DFT results

PdPtAgGa (space group I4/mmm), +1% biaxial strain in the (001) plane
functional: MACE-MPA-0 (machine-learned potential)
remark: without LO-TO splitting
highest phonon wavenumber at q = 0 (without LO–TO splitting): 189 cm⁻¹

Sc$_{2}$Se$_{3}$ (space group Fddd)
functional: DFT (r2SCAN)
mean atomic volume: 24.2 Å^3/atom

ordered TaW$_{0.5}$Mo$_{0.5}$ (space group P4mm)
functional: EAM (force field)
remark: without LO-TO splitting
highest phonon wavenumber at q = 0 (without LO–TO splitting): 192 cm⁻¹

ZnGeO$_{3}$ (space group Amm2), +1.6% uniaxial strain along [010]
functional: DFT-PBEsol
lowest optical-branch frequency at the BZ center (negative for an imaginary mode): 66.41 cm⁻¹
ε$_{∞}$ (isotropic average): 3.449
long-wavelength refractive index n$_{∞}$ averaged over polarisation directions: 1.857

YAlO3 (space group R-3c), +1.2% biaxial strain in the (0001) plane
functional: DFT-PBEsol
remark: without LO-TO splitting
highest phonon wavenumber at q = 0 (without LO–TO splitting): 740 cm⁻¹

CsRbTe (space group P4/nmm)
functional: DD-RSH-CAM
calculated band-gap energy: 3.69 eV

ZnHOF (space group R3m), started as R3m
functional: SevenNet-0 (machine-learned potential)
formation enthalpy: -1.65 eV atom⁻¹

CdZnSnO4 (space group Imma)
functional: hybrid DFT (HSE06)
calculated band-gap energy: 2.19 eV

ordered BeS$_{0.2}$Te$_{0.8}$ (space group Imm2)
functional: DFT-PBEsol
reciprocal of the direction-averaged inverse hole effective mass: 0.343 m_e
G$_{H}$: 44.24 GPa
E$_{VRH}$: 108.2 GPa
isotropic Poisson ratio (VRH): 0.223
longitudinal sound speed in the polycrystalline material: 5.077 km/s

HfMoSn$_{2}$S$_{8}$ (space group C2/m)
functional: MACE-MPA-0 (machine-learned potential)
lowest optical-branch frequency at the BZ center (negative for an imaginary mode): -31.59 cm⁻¹

AgZrPd$_{2}$ (space group P4/mmm)
functional: DFT-PBEsol
mean atomic volume: 16.7 Å^3/atom

WPt$_{2}$Ni (space group I$\bar{4}$m2)
functional: DFT-PBEsol
bulk modulus K: 302 GPa

CoCu2 (space group C2/m)
functional: DFT-PBEsol
longitudinal sound speed in the polycrystalline material: 5.407 km/s
S-wave velocity of the polycrystalline material: 2.691 km/s
Debye temperature from elastic wave velocities: 403.3 K

Rb2KInI2Br2 (space group P2/m)
functional: PET-OMat-S (machine-learned potential)
S-wave velocity of the polycrystalline material: 1.286 km/s
Debye temperature from elastic wave velocities: 120.2 K

RhNiZn$_{2}$ (space group P4/mmm)
functional: PET-OMat-S (machine-learned potential)
lowest optical-branch frequency at the BZ center (negative for an imaginary mode): 74.75 cm⁻¹

Ca2PbCl6 (space group C2/m)
functional: hybrid DFT (HSE06)
calculated band-gap energy: 4.80 eV

ordered HgS$_{0.75}$Se$_{0.25}$ (space group Pmn2$_{1}$)
functional: optB88-vdW
formation enthalpy: -0.45 eV atom⁻¹

TaNi6Ga (space group P4/mmm)
functional: r²SCAN+rVV10
calculated band-gap energy: 0.00 eV

LiZrRhSn (space group F$\bar{4}$3m), -2.25% biaxial strain in the (001) plane
functional: GW (G0W0 from HSE06)
calculated minimum direct band gap: 2.087 eV

ScMnAsO (space group P4/nmm), +1% biaxial strain in the (001) plane, other dimensions held
functional: PBEsol+SOC
net magnetization: 0.45 μ_B/atom

Ru$_{3}$AgNi$_{2}$ (space group P3m1)
functional: DFT-PBEsol
C$_{13}$: 136.4 GPa
C$_{33}$: 386.3 GPa
C$_{44}$: 67.33 GPa
largest atomic spin magnetic moment: 0.413 Bohr magnetons
isotropic Poisson ratio (VRH): 0.312
longitudinal sound speed in the polycrystalline material: 5.779 km/s

AlBN$_{2}$ (space group P$\bar{4}$m2), at 5 GPa
functional: B1WC
calculated minimum direct band gap: 4.304 eV

RuCo5 (space group Cmmm)
functional: MACE-MPA-0 (machine-learned potential)
mean atomic volume: 11.5 Å^3/atom

CuBC$_{4}$N$_{4}$ (space group P$\bar{4}$3m), -4.5% uniaxial strain along [001]
functional: DFT-PBEsol
static dielectric constant ε$_{0}$: 3.4

Cd$_{2}$Zn$_{2}$SSe$_{3}$ (space group R3m)
functional: r²SCAN+D3(BJ)+SOC
m$_{e}$*: 0.12 m_e

CdIn$_{2}$Te$_{2}$Se$_{2}$ (space group C2)
functional: DFT (r2SCAN)
m$_{e}$*: 0.14 m_e

zinc-blende GaSb (space group F-43m), -1% biaxial strain in the (001) plane
functional: r²SCAN+D4
elastic strain energy: 1.611 meV per atom
half-trace of the in-plane stress tensor (compression negative): -0.936 GPa

Al3As2Sb (space group P3m1), +2% biaxial strain in the (0001) plane, other dimensions held
functional: hybrid DFT (HSE06)
calculated band-gap energy: 1.27 eV

TiRh$_{5}$ (space group Cmmm), at 10 GPa
functional: DFT (r2SCAN)
lowest optical-branch frequency at the BZ center (negative for an imaginary mode): 148.0 cm⁻¹

Zr$_{3}$SeS$_{5}$ (space group R3), +1% biaxial strain in the (0001) plane
functional: rVV10
elastic strain energy: 2.118 meV per atom
half-trace of the in-plane stress tensor (compression negative): 1.414 GPa

In2BP3 (space group I-4m2), -1% biaxial strain in the (001) plane
functional: DFT (r2SCAN)
mean atomic volume: 20.1 Å^3/atom

AuPS$_{2}$ (space group Pm), +2% biaxial strain in the (100) plane
functional: r²SCAN+D3(BJ)
remark: without LO-TO splitting
highest phonon wavenumber at q = 0 (without LO–TO splitting): 585 cm⁻¹